Simulation summary

According to DFT-r2SCAN, an osmium substitutional on zinc (Os_{Zn}) in zincite (ZnO) (in the q = +2 charge state) (remark: such values missed their lab check, which had only other elements) has an initial-state Zn 2p binding-energy shift from the perfect crystal (mean over 2 atoms 3.0 Å from the defect's centre) of 1.02 eV, an initial-state Zn 2p binding-energy shift from the perfect crystal (one atom 3.1 Å from the defect's centre) of 1.03 eV, an initial-state Zn 2p binding-energy shift from the perfect crystal (one atom 3.4 Å from the defect's centre, the lower in value of 2 sorts there) of 0.68 eV, an initial-state Zn 2p binding-energy shift from the perfect crystal (mean over 6 atoms 3.4 Å from the defect's centre, the higher in value of 2 sorts there) of 1.01 eV and an initial-state Zn 2p binding-energy shift from the perfect crystal (one atom 5.3 Å from the defect's centre) of 1.55 eV.

According to DFT-r2SCAN, Mg on Zn's site next to Sn on Ga's site in InGaZnO4 (P2/m) (Ga and Zn ordered in rows, charge +1) (remark: such values missed their lab check, which had only other elements) has an initial-state Zn 2p binding-energy shift from the perfect crystal (one atom 2.8 Å from the defect's centre) of 0.59 eV, an initial-state Ga 2p binding-energy shift from the perfect crystal (one atom 3.6 Å from the defect's centre) of 0.31 eV, an initial-state Zn 2p binding-energy shift from the perfect crystal (one atom 3.6 Å from the defect's centre) of 0.53 eV, an initial-state Ga 2p binding-energy shift from the perfect crystal (one atom 4.3 Å from the defect's centre, the lower in value of 2 sorts there) of 0.27 eV and an initial-state Ga 2p binding-energy shift from the perfect crystal (one atom 4.3 Å from the defect's centre, the higher in value of 2 sorts there) of 0.52 eV.